Simulation summary

According to GGA-PBEsol, the (10-10) surface of W2Co3Si (P63/mmc) (no spin) has a surface energy σ of 3.26 J/m².